First-principles data

## K1 O2 Sc1 (R-3m, No. 166), potassium self-interstitial
r²SCAN with HSE06 band edges results
remark: further charges may be stable
charge-state transition level (0/+1) referenced to the VBM: 4.87 eV